Simulation summary

formula & symmetry & case & method & remark & result \\
\hline
an N dangling bond (backed by three Ga) with added F near the interface of SiO2 on the polar faces of Al0.25Ga0.75N & - & 1.1 Å into the Al0.25Ga0.75N from interface 2, the N face, (000-1), of Al0.25Ga0.75N against SiO2 & r2SCAN & one site in one model; the site was built around H, so may be tight; a lower structure may be missing; the passivant doesn't stay bonded at the defect; the defect moves or rebonds away from this site; not checked against measurements & binding energy (positive if bound) relative to interstitial F 4.8 Å into the Al$_{0.25}$Ga$_{0.75}$N, Fermi level at mid-gap of Al$_{0.25}$Ga$_{0.75}$N 1.09 eV; ΔE$_{b}$ (positive if bound) with respect to F_i 4.8 Å deep in the Al$_{0.25}$Ga$_{0.75}$N, E$_{F}$ = E$_{CBM}$(Al$_{0.25}$Ga$_{0.75}$N) 0.62 eV \\
elementary step Pt(CH$_{3}$)$_{2}$(CO)* + * → Pt(CH$_{3}$)$_{2}$* + CO* on Pt(111) & - & - & harmonic transition-state theory on rev-vdW-DF2 & this method missed its lab check on barriers & log10(k$_{f}$/s⁻¹) at 200 °C 9.9; log10(k$_{f}$/s⁻¹) at 300 °C 10.4; log10(k$_{f}$/s⁻¹) at 400 °C 10.7; log₁₀(k_−1/s⁻¹), reverse step, per site with θ = 1 for each reacting adsorbate, T = 300 °C 7.4 \\
In_Zr in a-Ru$_{50}$Zr$_{50}$ & - & mean over sites & r2SCAN & this method missed its lab check; a learned potential made the glass; only 1 site gave a value; sites were chosen for an easy hop of the host's atom & ΔE$_{a}$ vs Zr self-diffusion, vacancy hop (barrier difference − binding) -0.16 eV \\
gaseous Ni(OH)2 & - & name: dihydroxonickel & binary-encounter-Bethe (BEB) theory on G0W0 levels//ωB97X-D3(BJ) & not checked against measurements & maximum total EI cross section 7.74 Å²; electron ionization (EI) cross-section peak energy 105 eV \\
tantalum impurity diffusion along the Σ7 [$\bar{1}$11](321) STGB of FCC rhodium & - & - & PBEsol & the same calculation in r2SCAN missed its lab check & energy difference between substitutional Ta and the most stable state of Ta there 0.00 eV; E(Ta_Rh + V_Rh pair) − E(most stable Ta state there) 1.03 eV \\
monoclinic ZrO2 & P21/c & Ta on Zr's site next to interstitial O, charge 0, spin 1/2, about C1 symmetry, nucleus: Zr with 7 O at 2.06 to 2.30 Å, 3.12 Å from the atom with the most spin & r²SCAN on HSE06 geometries & this charge is never the stable one; the sign means little, as η is near 1 & quadrupolar coupling constant of ⁹¹Zr 22.4 MHz \\
AuAl$_{2}$ & No. 225 & V_Al–He complex, He next to 7 Al and 6 Au & r2SCAN & - & Bader charge on He -0.10 e; volume of the He atom's Bader basin 6.0 Å^3 \\
the reaction Co(CH3CH(CH2)CH3)(tmeda)Cl* → Co(CH3C(CH2)CH3)(tmeda)Cl* + H* on Al/Co-terminated CoAl(110) & - & tmeda: tetramethylethylenediamine & rev-vdW-DF2 & this method puts whole depositions too far uphill; a bond is so stretched that an adsorbate may be little more than its pieces & ΔE of reaction with adsorbates at infinite separation -0.21 eV \\